Computed values

tau-boride Zr2Co21B6 by r2SCAN -> mean Zr Bader volume 11.9 Å³, mean Co Bader volume 10.6 Å³, mean B Bader volume 7.6 Å³
MgZrPtGa (F-43m) by r2SCAN -> shear modulus 32.9 GPa, modulus of elasticity 90.9 GPa, negative ratio of transverse to axial strain 0.38, density ρ 8.98 g/cc, inverse volume compressibility 126 GPa, elastic anisotropy index Aᵁ 3.1
Sc3SbSe2 (C2/c) by r2SCAN -> CIELAB lightness L* 61, color coordinate a* -2, b* value -4, CIELAB chroma 4
Sr3Mn2NbO9 (P-3m1) by r²SCAN+U -> elastic constant C11 316 GPa, elastic constant C12 102 GPa, elastic constant C13 101 GPa, elastic constant C33 317 GPa, elastic constant C44 106 GPa, elastic constant C14 2.1 GPa
Ta4NbGe3 (I4/mcm) by r2SCAN -> g(E_F) 0.42 per eV per atom
RhPd3Si4 (Pm) by r2SCAN -> g(E_F) 0.22 per eV per atom
MoGaAl (P1) by r2SCAN -> absorptive part ε_2 of the interband dielectric function averaged from 800 to 2500 nm 30
HfP2S6 (P42/m) by r2SCAN -> bulk modulus B 26 GPa
Nb6VAl (Pm-3) by r2SCAN -> logarithmic volume derivative of the magnetic moment 4.35, inverse volume compressibility 168 GPa
Mg2Pd4AuSb (R-3m) by r2SCAN -> heat of formation -0.57 eV/atom
GdLuAs2 (R-3m) by r2SCAN -> heat of formation -1.72 eV/atom
KNa2Zn2F7 (I4/mmm) by r2SCAN -> effective mass of electrons in the (001) plane 0.51 m_e, c-axis electron effective mass 0.54 m_e